Calculated properties

AlN, sheet; DFT-PBE; valence band maximum below the vacuum level 5.3 eV
InSb, (110) slab, t ≈ 11 Å, outermost Sb atoms replaced with P; DFT (LDA); electron affinity χ 4.6 eV